Simulation summary

underdense amorphous InGaZnO4 of density 5.53 g/cm³, O atom (neighbours Ga at 1.85 Å (which has 4 O), Zn at 1.87 Å (3 O), Zn at 1.97 Å (4 O)), quenched structure 3, no defects, broadening of 1 eV, energy axis shifted so the ZnO peak matches experiment | r²SCAN with half a core hole (remark: not checked against measurements; a learned potential made the glass) | peak cross-section of the O K-edge absorption (1st of 3 peaks): 1.23 Mb | peak cross-section of the O K-edge absorption (2nd of 3 peaks): 0.85 Mb | peak cross-section of the O K-edge absorption (3rd of 3 peaks): 0.65 Mb
non-crystalline In–Ga–Zn oxide with [In]:[Ga]:[Zn] = 1:1:2, O atom (neighbours Zn at 1.94 Å (which has 4 O), Zn at 1.94 Å (4 O), Zn at 2.00 Å (4 O), In at 2.25 Å (5 O)), quenched structure 1, no defects, broadening of 1 eV, energy axis shifted so the ZnO peak matches experiment | LAK with a full core hole on r²SCAN geometries (remark: not checked against measurements; a learned potential made the glass) | peak cross-section of the O K-edge absorption (1st of 3 peaks): 0.94 Mb | peak cross-section of the O K-edge absorption (2nd of 3 peaks): 0.84 Mb | peak cross-section of the O K-edge absorption (3rd of 3 peaks): 0.43 Mb
non-crystalline In–Ga–Zn oxide with [In]:[Ga]:[Zn] = 10:1:1, O atom (neighbours In at 2.07 Å (which has 5 O), In at 2.10 Å (6 O), In at 2.16 Å (6 O)), quenched structure 2, no defects, broadening of 1 eV, energy axis shifted so the ZnO peak matches experiment | r²SCAN with half a core hole (remark: not checked against measurements; a learned potential made the glass) | peak cross-section of the O K-edge absorption (1st of 3 peaks): 1.06 Mb | peak cross-section of the O K-edge absorption (2nd of 3 peaks): 0.88 Mb | peak cross-section of the O K-edge absorption (3rd of 3 peaks): 0.84 Mb
non-crystalline In–Ga–Zn oxide with [In]:[Ga]:[Zn] = 1:1:4, O atom (neighbours Zn at 1.84 Å (which has 4 O), Zn at 1.97 Å (4 O), In at 2.05 Å (5 O)), quenched structure 3, no defects, broadening of 1 eV, energy axis shifted so the ZnO peak matches experiment | LAK with a full core hole on r²SCAN geometries (remark: not checked against measurements; a learned potential made the glass) | peak cross-section of the O K-edge absorption (1st of 4 peaks): 0.72 Mb | peak cross-section of the O K-edge absorption (2nd of 4 peaks): 0.80 Mb | peak cross-section of the O K-edge absorption (3rd of 4 peaks): 0.63 Mb | peak cross-section of the O K-edge absorption (4th of 4 peaks): 0.40 Mb
non-crystalline In–Ga–Zn oxide with [In]:[Ga]:[Zn] = 5:1:3, O atom (neighbours Ga at 1.90 Å (which has 5 O), Zn at 2.00 Å (4 O), In at 2.22 Å (5 O), In at 2.30 Å (5 O)), quenched structure 3, no defects, broadening of 1 eV, energy axis shifted so the ZnO peak matches experiment | r²SCAN with half a core hole (remark: not checked against measurements; a learned potential made the glass) | peak cross-section of the O K-edge absorption (1st of 2 peaks): 1.21 Mb | peak cross-section of the O K-edge absorption (2nd of 2 peaks): 1.06 Mb
amorphous In-Ga-O with In:Ga = 1:1, O atom (neighbours In at 2.03 Å (which has 6 O), In at 2.07 Å (6 O), In at 2.14 Å (6 O)), quenched structure 3, no defects, broadening of 1 eV, energy axis shifted so the ZnO peak matches experiment | r²SCAN with a full core hole (remark: not checked against measurements; a learned potential made the glass) | peak cross-section of the O K-edge absorption (1st of 2 peaks): 1.06 Mb | peak cross-section of the O K-edge absorption (2nd of 2 peaks): 0.78 Mb
amorphous In-Zn-O with In:Zn = 1:1, O atom (neighbours Zn at 2.04 Å (which has 4 O), In at 2.07 Å (5 O), In at 2.14 Å (5 O), In at 2.28 Å (6 O)), quenched structure 3, no defects, broadening of 1 eV, energy axis shifted so the ZnO peak matches experiment | LAK with a full core hole on r²SCAN geometries (remark: not checked against measurements; a learned potential made the glass) | peak cross-section of the O K-edge absorption (1st of 2 peaks): 0.99 Mb | peak cross-section of the O K-edge absorption (2nd of 2 peaks): 0.80 Mb
amorphous In-Ga-Zn oxide (In:Ga:Zn = 2:1:1), O atom (neighbours In at 2.15 Å (which has 6 O), In at 2.19 Å (6 O), In at 2.25 Å (6 O), In at 2.27 Å (6 O)), defect-free, quenched sample 3, 1 eV broadening, energy scale calibrated to ZnO's measured peak | r²SCAN with a full core hole (remark: not checked against measurements; a learned potential made the glass) | peak cross-section of the O K-edge absorption (1st of 3 peaks): 1.16 Mb | peak cross-section of the O K-edge absorption (2nd of 3 peaks): 0.79 Mb | peak cross-section of the O K-edge absorption (3rd of 3 peaks): 0.36 Mb
non-crystalline In–Ga–Zn oxide with [In]:[Ga]:[Zn] = 4:1:1, O atom (neighbours In at 2.08 Å (which has 6 O), In at 2.12 Å (5 O), In at 2.13 Å (5 O)), quenched structure 3, no defects, broadening of 1 eV, energy axis shifted so the ZnO peak matches experiment | r²SCAN with half a core hole (remark: not checked against measurements; a learned potential made the glass) | peak cross-section of the O K-edge absorption (1st of 3 peaks): 0.98 Mb | peak cross-section of the O K-edge absorption (2nd of 3 peaks): 0.80 Mb | peak cross-section of the O K-edge absorption (3rd of 3 peaks): 0.49 Mb
amorphous In-Ga-Zn oxide (In:Ga:Zn = 1:2:1), O atom (neighbours Ga at 1.82 Å (which has 5 O), In at 2.11 Å (6 O), In at 2.16 Å (5 O)), defect-free, quenched sample 1, 1 eV broadening, energy scale calibrated to ZnO's measured peak | r²SCAN with half a core hole (remark: not checked against measurements; a learned potential made the glass) | peak cross-section of the O K-edge absorption (1st of 4 peaks): 0.78 Mb | peak cross-section of the O K-edge absorption (2nd of 4 peaks): 1.05 Mb | peak cross-section of the O K-edge absorption (3rd of 4 peaks): 0.62 Mb | peak cross-section of the O K-edge absorption (4th of 4 peaks): 0.55 Mb
non-crystalline In–Ga–Zn oxide with [In]:[Ga]:[Zn] = 1:3:2, O atom (of a hydroxyl; neighbours Ga at 1.85 Å (which has 4 O), Zn at 2.12 Å (5 O); H at 0.968 Å; 0.97 Å from the defect) at interstitial H (charge +1; as a hydroxyl; nearest metals Ga at 2.4 Å, Zn at 2.5 Å, Zn at 2.8 Å, Zn at 2.9 Å and Zn at 2.9 Å), broadening of 1 eV, energy axis shifted so the ZnO peak matches experiment | LAK with a full core hole on r²SCAN geometries (remark: not checked against measurements; a learned potential made the glass) | peak cross-section of the O K-edge absorption (1st of 2 peaks): 1.48 Mb | peak cross-section of the O K-edge absorption (2nd of 2 peaks): 0.61 Mb
non-crystalline In–Ga–Zn oxide with [In]:[Ga]:[Zn] = 4:2:3, O atom (neighbours Ga at 1.83 Å (which has 4 O), Ga at 1.97 Å (5 O), In at 2.15 Å (6 O)), quenched structure 1, no defects, broadening of 1 eV, energy axis shifted so the ZnO peak matches experiment | LAK with a full core hole on r²SCAN geometries (remark: not checked against measurements; a learned potential made the glass) | peak cross-section of the O K-edge absorption (1st of 2 peaks): 1.05 Mb | peak cross-section of the O K-edge absorption (2nd of 2 peaks): 0.86 Mb